* rhombohedral La2NiMnO6 [R-3], (0001) surface: r²SCAN surface energy σ 1.50 J/m²
* Sc10Ga3Te3 (0001) surface [P-62m, No. 189]: r²SCAN surface energy σ 0.84 J/m²
* Sc4GeS2 (011) surface [Cmcm, No. 63]: r²SCAN surface energy σ 1.11 J/m²
* Bi4SiSe7 [P-3m1], (10-12) surface: r2SCAN+D4 surface energy σ 0.41 J/m²
* chalcopyrite CdSnSb2 (101) surface: r2SCAN+rVV10 surface energy σ 0.61 J/m²
* LaPd2Al2 (112) surface [P4/nmm, No. 129]: r²SCAN surface energy σ 1.19 J/m²
* Pd3Au5 (221) surface [Cmmm, No. 65]: RPBE surface energy σ 0.75 J/m²
* Ba24Sr11MgO36 (021) surface [Pm, No. 6]: r²SCAN surface energy σ 0.60 J/m²